DFT results

[r2SCAN] Y₂Al₃Ge [Pmm2]: CIELAB lightness = 78, color coordinate a* = 2, b* coordinate in CIELAB colour space = 5, C*_ab = 6
[r2SCAN] MgNiZn [I4mm]: CIELAB lightness = 73, color coordinate a* = 6, b* coordinate in CIELAB colour space = -9, C*_ab = 11
[r2SCAN] Nb₂V₃Ru [R3̄m]: CIELAB lightness = 83, color coordinate a* = -2, b* coordinate in CIELAB colour space = 3, C*_ab = 3
[r2SCAN] SrPd₄In₆ [P6̄m2]: CIELAB lightness = 86, color coordinate a* = -1, b* coordinate in CIELAB colour space = 11, C*_ab = 11
[r2SCAN] ScPd₉Sb₂ [P4/mmm]: CIELAB lightness = 82, color coordinate a* = -1, b* coordinate in CIELAB colour space = 2, C*_ab = 2
[r2SCAN] Zr₂TiC₃ [P3̄m1]: CIELAB lightness = 72, color coordinate a* = 1, b* coordinate in CIELAB colour space = 3, C*_ab = 4
[r2SCAN+rVV10] La5Sb2NSe [P4/mmm]: CIELAB lightness = 59, color coordinate a* = 0.00, b* coordinate in CIELAB colour space = -5, C*_ab = 5
[r2SCAN] Pr₅Co₂B₆ [R3̄m]: CIELAB lightness = 80, color coordinate a* = 0.00, b* coordinate in CIELAB colour space = -1, C*_ab = 1
[r2SCAN] Y₂RhZn₆ [P3̄m1]: CIELAB lightness = 81, color coordinate a* = 2, b* coordinate in CIELAB colour space = 1, C*_ab = 2
[r2SCAN] NbMoGe [Pnma]: CIELAB lightness = 78, color coordinate a* = -1, b* coordinate in CIELAB colour space = 2, C*_ab = 3
[r2SCAN] Ni₃Pb₂S₂ [R3̄m]: CIELAB lightness = 76, color coordinate a* = -2, b* coordinate in CIELAB colour space = 0.00, C*_ab = 2
[r2SCAN] CaCo2N2 [I4/mcm]: CIELAB lightness = 72, color coordinate a* = 0.00, b* coordinate in CIELAB colour space = -5, C*_ab = 5